First-principles data

Compound, System, Theory, Remark, ΔG‡ at 25 °C (maximum rise in G from the reactants or any prior minimum) [kJ/mol], log10 of the Eyring rate constant per bond (s⁻¹) at 25 °C and 1 M etchant
Si-Si bond cleavage in SiF₃-SiH₂SiH₃ (a cluster model of silicon) by OH⁻ in aqueous solution, "with 3 extra explicit water molecules and 1 M etchant, via an associative route", r2SCAN-D4/SMD//B3LYP-D4, this method missed its lab check, 59.4, 2.4